Calculated properties

Formula & Space group & Theory & Alloy formation enthalpy from the P3m1 parent compounds BiTeI and SbTeI [meV per atom] \\
\hline
BiSbTe$_2$I$_2$ & Pm & HSE06+D3(BJ) & -0.779 \\